Calculated properties

RPBE//rev-vdW-DF2 predicts that the reaction Ta(CH3)3Cl2* → Ta(CH2)(CH3)2Cl2* + H* on Al-terminated Al3Ta(110) precovered with 17.2 H per nm² (1.4 nm² cell) (remark: the surface itself rearranges; the layer rearranges into a higher form than its reference, and a lower one may exist; the search may have missed a lower arrangement of the layer; may include a further rebuilding of the surface; a lower path may have been missed; the reactant is unbound in this method, so this means little) has a forward activation barrier from the adsorbed reactant of 1.74 eV. r²SCAN+rVV10 predicts that the band of the symmetric Ru-N stretch of NH2 bonded to two Ru (one mode per cell) at the reacting site after the step NH3 → NH2* + H* (NH3 dissociates at a bond to H) on bare Ru(0001) (1.0 nm² cell) (remark: the product may have lower forms) has an avg. bond length (stretching bonds) of 2.104 Å and a Cartesian interatomic force constant along the bond of 7.4 eV/Å². r²SCAN+rVV10 predicts that a gain peak (mostly the symmetric C-H stretch of CH3 bonded to N) in the infrared difference spectrum (after less before, reacting groups only, field normal to the surface, 20 cm-1 line width) of the step Al-O-H* + Hf(NMe2)4 → Al-O-Hf(NMe2)3* + HNMe2 (earlier: AlMe3 monomer binds at O-H and loses Me as CH4, then H2O replaces the grafted group's Me with OH, releasing CH4 (twice)) on OH-terminated α-cristobalite SiO₂(101) with 4.9 single Si-OH groups per nm² (slab model with a cell area of 1.6 nm²) (remark: not checked against measurements; the product may have lower forms) has an increase in IIR per cell, reported as one line of the same peak amplitude of 140 km/mol. optB88-vdW//rev-vdW-DF2 predicts that the reaction Mo((CH3)3CN)2(N(CH3)2)2* → Mo((CH3)3CN)(N(CH3)2)2* + (CH3)3CN* on Si-terminated tetragonal MoSi2(112) precovered with 3.6 I per nm² (periodic surface cell of 1.65 square nanometres) (remark: the same calculation in rev-vdW-DF2 missed its lab check on clean surfaces' barriers; the surface itself rearranges) has a forward activation barrier from the adsorbed reactant of 2.25 eV and a transition-state level on the energy profile, with the gas-phase reactant as zero of -0.60 eV. HISS predicts that an N vacancy with added H near the interface of Si2N2O on Si(001) (0.2 Å into the Si from interface 1) (remark: one site in one model; one charge is only metastable; the passivant doesn't stay bonded at the defect; the defect moves or rebonds away from this site; includes a wider rearrangement of the stack; its depth differs with its charge; the same calculation in HSE06 missed its lab check) has a +2/0 CTL with respect to the VBM of Si of -0.05 eV. DFT-r2SCAN predicts that Ge interstitial migration in Si₃Ti₅ (P6₃/mcm, hexagonal) has a transition-state germanium magnetic moment of 0 μ_B, a relaxation volume at the saddle point of 19.0 Å3, a nearest germanium-titanium distance at the transition state of 2.33 Å and a nearest germanium-silicon distance at the transition state of 2.94 Å. r²SCAN+rVV10 predicts that the reaction Ga-O + HBr → Ga-Br + H-O of one molecule with one Ga-O bond in InGaZnO₄ in non-crystalline form (Ga–O bond length 1.84 Å (typical), attacked Ga with 4 O neighbours, leaving O with 2 Ga and 1 Zn neighbours at 118° and 122° to the bond, molecule absent) (remark: a learned potential made the glass) has a Bader charge on Ga at the site of attack of 1.86 e and a Bader effective charge of the departing O atom of -1.28 e. DFT-r2SCAN gives vacancy-mediated migration of Os in Ag (Fm3̄m, cubic) (substitutional on the Ag site, paired with V_Ag) (remark: not checked against measurements) a 3D migration barrier of 1.34 eV, a highest saddle-point energy for solute jumps, relative to the most stable solute–vacancy pair of 1.34 eV and a vacancy–solute binding energy, positive for attraction of 0.03 eV. DFT-r2SCAN gives a C–vacancy defect pair (CN–VN) in sinoite (N₂OSi₂) (charge-state-specific ground-state geometry) (remark: the supercell may bias an open shell's anisotropy; not checked against measurements) a strain derivative of the defect formation energy, dE_f/dε, for biaxial tension in the (001) plane, q = -1, EF at the VBM of 88 meV/% and a ∂E_form/∂ε for [100] uniaxial loading with free lateral relaxation, tensile strain positive, charge -1, Fermi energy at the VBM of -5 meV/%. r²SCAN+rVV10 on rescaled rev-vdW-DF2 geometries gives Zr substituting for one N atom 4.3 Å below the (100) surface of TiN (off-site relaxation of Zr) (remark: the same calculation in rev-vdW-DF2 missed its lab check on pure metals) a replacement energy of N by Zr, with solid Zr as the Zr source and gaseous NH₃ minus 3/2 H₂ as the N reservoir of 11.70 eV. r²SCAN ΔSCF gives an O–Ti defect pair (OC–TiSi) in 4H-CSi (P6₃mc, hexagonal) (4H polytype, charge +2, on the C site with 4 Si at 1.88 to 1.90 Å and the Si site with 4 C at 1.88 to 1.89 Å, atom: O with 3 Si at 1.95 to 1.97 Å and 1 Ti at 2.05 Å, part of the defect) (remark: such values missed their lab check) an O 1s binding energy minus that of oxygen substituting for carbon in charge state +2 of 0.01 eV, an O 1s initial-state CLS vs. O_C (q = +2) of -0.19 eV and an O 1s XPS shift due to final-state effects (referenced to oxygen substituting for carbon in the +2 charge state) of 0.20 eV. ωB97M-V/SMD//B3LYP-D4 gives the intermediate in the aqueous cleavage of the Si-O bond of Si(OH)2F-OH by OH⁻ (3 further explicit waters, etchant at 1 mol/L, associative path; at this point: adduct) a Wiberg bond order (WBO) of the silicon–oxygen bond to the leaving group of 0.57, an IAO atomic charge at the Si centre of 1.91 e and a q_IAO(leaving O) of -0.91 e. TASK predicts that H_i near the a-HfO₂/a-In₂O₃ interface (host a-In₂O₃, depth from interface 1: 0.6 Å, bonded neighbors: 1 O at q = +1, 2 Hf and 1 In at q = -1) (remark: one site in one model; a metastable level in HSE06; the same calculation in HSE06 missed its lab check) has a thermodynamic transition level ε(0/-1) relative to the valence band maximum of amorphous In₂O₃ of 0.66 eV. DFT-HSE06 gives substitutional Y on the Bi site (YBi) in α-Bi₂Te₃ a nearest-neighbour Y–Te distance, charge state 0 of 3.09 Å and an off-center distance of the Y dopant, charge state 0 of 0.17 Å. DFT-r2SCAN predicts that an O atom (bonded to 2 Ga and 1 Zn; 2.60 Å from the defect) at interstitial H (charge -1; as a hydroxyl; nearest metals Ga at 2.4 Å, Ga at 2.5 Å, Ga at 2.6 Å, Ga at 2.8 Å and Zn at 3.0 Å) in amorphous Ga-Zn-O with Ga:Zn = 2:1 (remark: not checked against measurements; a learned potential made the glass; metals trap two of the electrons; includes a lasting rearrangement of the glass; without the cell's charged background, about 0.2 eV higher per unit of positive charge; with the core hole its sign may differ) has an initial-state ΔBE(O 1s) vs. the O mean in the defect-free film of 0.01 eV and a ΔEB(O 1s, initial state) with respect to the same site in the defect-free cell of -0.41 eV. r²SCAN ΔSCF on r²SCAN+rVV10 geometries predicts that an Al atom (bonded to 3 C, and to O of the surface) of intact adsorbed AlMe3 on bare m-HfO₂(1̄11) surface (0.76 nm⁻² coverage) (remark: its lab check passed, but had no case like this; its calibration, in a metal, may not carry over) has a binding energy Eb of the aluminum 2p3/2 level with respect to the vacuum level of the surface without adsorbates (calibrated to one measured line) of 77.51 eV. RPBE//rev-vdW-DF2 predicts that the H-transfer step from adsorbed C₂H₂ to the Ir(100) surface, C₂H₂* → CHC* + H* has a forward activation barrier from the adsorbed reactant of 0.98 eV and a transition-state level on the energy profile, with the gas-phase reactant as zero of -1.98 eV. r²SCAN ΔSCF on r²SCAN+rVV10 geometries predicts that a surface Ti atom (bonded to 5 O, and to O of the adsorbate; 2.5 Å below the adsorbate-free surface's top heavy atom) beside intact adsorbed HCOOH on chlorinated rutile TiO2(110), with 2.6 terminal Cl and 2.6 bridging Cl per nm² (coverage 0.87 per nm²) (remark: its lab check passed, but had no case like this; its calibration, in a metal, may not carry over; less sure, as electrons probably drifted into a level that the hole pulls down; less sure for a transition metal in a compound) has a binding energy Eb of the titanium 2p3/2 level with respect to the vacuum level of the surface without adsorbates (calibrated to one measured line) of 464.52 eV. DFT-PBEsol predicts that a kink in a ledge lying along [1̄11] on the (211) surface plane of Mo (Im3̄m, cubic) (13-fold coordinated Mo site (neighbors within 3.25 Å) on vicinal (15 5 8) with 10.6 Å wide terraces and a kink–kink distance of 8.1 Å, no reconstruction) has a displacement Δz from the ideal bulk site along the outward normal of the vicinal surface of 0.03 Å, an average bond length change relative to bulk of -0.7 % and a mean energy of the filled d states (EF set to zero) of -2.90 eV. PBEsol on HSE06 geometries predicts that a Mo–F defect pair (Mo(In)–Fᵢ) in bixbyite In₂O₃ (Ia3̄, cubic) (charge +1, spin 1/2, on the In site with 6 O at a mean 2.19 Å, about C1 symmetry, nucleus: In with 6 O at 2.16 to 2.25 Å, 3.42 Å from the atom with the most spin) has a NQCC of ¹¹⁵In of 164 MHz and a net unpaired spin inside the atomic Voronoi polyhedron of 0.011 electrons. G0W0@r²SCAN + r²SCAN relaxation energies predicts that substitutional Ce on the Al site (CeAl) in Al₇InN₈ (Cm, monoclinic) (ordered alloy, Wyckoff position 2a, coordinated by 4 N at an average distance of 1.91 Å) (remark: less sure for a partly filled d or f shell; the host's gap may be too narrow; a doubtful quasiparticle; not converged with the cell's size; not checked against measurements) has a trap level Et − Ev (0/+1) of 2.50 eV. r²SCAN+rVV10 gives a bilayer of MoSSe (S-Mo-Se from the bottom) on MoSSe (Se-Mo-S from the bottom) with its upper layer shifted 1/6 of the cell's long diagonal from AbA AbA stacking (at +4% biaxial strain, sites lettered from the bottom, anions in capitals, AbA BcB is at 1/3) (remark: not checked against measurements) an energy measured from that of the AbA BcB registry of 55.13 meV per unit cell, a perpendicular distance between facing atomic planes of neighbouring layers of 3.411 Å and a potential step (top vacuum minus bottom vacuum) of -12.0 mV. r²SCAN+rVV10 gives the reaction Zr* + 4 F* + 3 Ga(NMe2)3(g) → Zr vacancy + ZrF(NMe2)3(g) + 3 GaF(NMe2)2(g) at a top Zr atom (originally bonded to 6 F; already out on the surface, 6.4 Å from its lattice site) on fluorinated monoclinic ZrO₂(1̄11) surface at a F coverage of 18.0 nm⁻² (surface: rebuilt, cell area: 1.33 nm²) (remark: this method missed its lab check on which materials etch; the last uptake includes an O atom's return to its site; the surface has many rebuilt forms, and lower ones may exist; the surface is metastable, as it has a lower form) a ΔE_overall per atom removed of 3.87 eV. r²SCAN+rVV10 predicts that Hf₀.₅Zr₀.₅O₂:Sr (Pca2₁, 3.12% cation-site substitution, 1.56% of O sites vacant for charge balance) (ε = -3% (biaxial), (001) film, Zr₁₆Hf₁₅SrO₆₃ SQS supercell, uniform P reversal, oxygen moving across the cation planes via a Pbcm structure) (remark: this method missed its lab check; real films switch at far lower fields) has an Ec (intrinsic, max. path slope, forward) of 17.0 MV/cm and an Ec,int from the path's maximum slope, backward direction of 20.0 MV/cm. DFT-PBEsol predicts that (Ga, Ta) co-doped CaTiO₃ perovskite (1 Ga and 1 Ta on Ti sites per 8 f.u.) (stress-free P1 cell, most stable ordering found, pseudocubic frame with a ≤ b ≤ c, single-domain state at 0 K, strain held fixed) (remark: the same calculation in r2SCAN+rVV10 missed its lab check; seems to include a switch that may be irreversible; the cell is polar, so this may be a frozen ferroelectric's response; r2SCAN+rVV10 overestimates undoped CaTiO3's permittivity) has a dielectric constant along b between fields of ±1 MV/cm of 162, a polarization change ΔP along b under a field of 1 MV/cm applied in the stiffer sense of 11.24 μC cm⁻², a Wst (1 MV/cm, E ∥ b, stiffer sense) of 4.02 J/cm³, a b-axis polarization induced by a 1 MV/cm field of the softer polarity of 17.18 μC cm⁻² and a stored energy density ∫E dP from 0 to 1 MV/cm along b, on the softer side of the P–E curve of 3.18 J/cm³. r²SCAN+rVV10 predicts that the reaction HCl(g) → HCl(surface, split or whole) on initially adsorbate-free hexagonal La₂O₃(0001) bearing 11.6 adsorbed HCl per nm² (in-plane supercell area: 1.20 nm2) (remark: not checked against measurements; a rebuilt layer, which a real surface needn't reach) has a ΔEr averaged over coverage from 0 to this value of -2.06 eV and a ΔEr averaged over the coverage interval starting at 7.5 nm⁻² and ending at this coverage of -1.71 eV. transition-state theory on r²SCAN+rVV10 predicts that the reaction O-H* + SiH2Cl2 → O-SiH2Cl* + HCl (first ligand exchange) on hydroxylated wurtzite ZnO(10-10), with 3.0 terminal OH, 3.0 bridging OH and 3.0 H2O per nm² (1.34 nm² cell) (remark: this method missed its lab check on barriers; a higher saddle may lie on the way) has a log10 of the rate constant in s⁻¹ from the adsorbed state at 400 °C of 6.8. LAK on r²SCAN geometries gives Ge (Fd-3m) substitutionally doped with 1.4×10²¹ cm⁻³ Zn (3.12 at.%) (periodic dopants in the neutral charge state, undoped r2SCAN lattice vectors, spin-orbit effects omitted, bottom of the conduction band taken at L) (remark: the same calculation in HSE06 missed its lab check) a computed ΔEg (undoped host, same hole density, jellium background) of 0.014 eV, an optical gap widening in a charged cell of the undoped host with as many holes and a uniform negative background of 1.207 eV, a hole optical mass in the jellium-doped pure host at equal carrier density of 0.375 m_e and an unscreened plasma energy of the undoped host at the same hole concentration with a jellium background of 3.17 eV. r²SCAN ΔSCF predicts that a Zn atom (neighbours O at 1.93, 1.95 and 1.99 Å; H at 1.65 Å; nearest metal Zn at 2.73 Å; 1.65 Å from the defect) at an O vacancy holding one H (charge -1; as H on metal; the missing O was bonded to 2 In and 2 Zn; nearest metals In at 2.0 Å, Zn at 2.0 Å, In at 2.1 Å, Zn at 2.3 Å and Ga at 3.4 Å) in a-InGaZnO (In:Ga:Zn = 2:1:2) (remark: not checked against measurements; a learned potential made the glass; it may ionize in a larger cell; metals trap two of the electrons, and in HSE06 such forms are almost never as stable as charge +1; without the cell's charged background, about 0.2 eV higher per unit of positive charge) has a XPS chemical shift ΔEb of the Zn 2p level relative to its mean in the defect-free film of 0.13 eV. DFT-HSE06 gives Be on Al's site next to Ti on Al's site in wurtzite AlN (P63mc) (charge -1, spin 1/2, about Cs symmetry, nucleus: Ti with 5 N at 1.91 to 2.74 Å, part of the defect and with the most spin) (remark: transition-metal guests' couplings missed their lab check; the orbital term is left out, and may be large) an A_dip(⁴⁷Ti) (A∥ = A_iso + 2A_dip) of 16.0 MHz. DFT-HSE06 gives Sn on Si's site next to Te on Si's site in diamond cubic Si (Fd-3m) (net spin 1 μB at charge +1 and 0 μB at charge 0) (remark: depends on the cell's size; such barriers missed their lab check, and real ones can be far lower) a classical electron capture barrier at charge +1 from the configuration coordinate diagram of 0.35 eV and a Marcus barrier for electron capture in charge state +1 of 0.17 eV. r²SCAN+rVV10 gives the added Ni atom (originally bonded to 3 Ni) carrying 2 Cl on Ni(111) with a single adatom (in-plane supercell area: 1.30 nm2) a Bader atomic charge of Ni of 0.49 e, a total ligand charge from Bader analysis of -1.08 e, an outward displacement Δz of the nickel atom of 0.17 Å, a shortest bond length between the Ni atom and the surface of 2.35 Å and a number of surface bonds retained by the Ni atom of 2.